formula & space group & system & functional & result \\
\hline
InAl7N8 & Cm & Ca on Al's site, an ordered alloy, on the 2a site with 4 N neighbours at a mean 1.91 Å & r2SCAN & shortest Ca–N bond length, q = 0 2.22 Å; displacement of Ca from the lattice site in charge state 0 0.10 Å; shortest Ca–N bond length, q = -1 2.23 Å; displacement of Ca from the lattice site in charge state -1 0.04 Å \\
h-BN & P63/mmc & Ca on B's site & r²SCAN+rVV10 & shortest Ca–N bond length, q = +1 2.27 Å; displacement of Ca from the lattice site in charge state +1 1.40 Å; shortest Ca–N bond length, q = 0 2.16 Å; displacement of Ca from the lattice site in charge state 0 1.21 Å; shortest Ca–N bond length, q = -1 2.16 Å; displacement of Ca from the lattice site in charge state -1 1.21 Å \\
beta-Si3N4 & P63/m & Ca on Si's site & r2SCAN & shortest Ca–N bond length, q = 0 2.24 Å; displacement of Ca from the lattice site in charge state 0 2.25 Å; shortest Ca–N bond length, q = -1 2.26 Å; displacement of Ca from the lattice site in charge state -1 2.13 Å; shortest Ca–N bond length, q = -2 2.12 Å; displacement of Ca from the lattice site in charge state -2 0.19 Å \\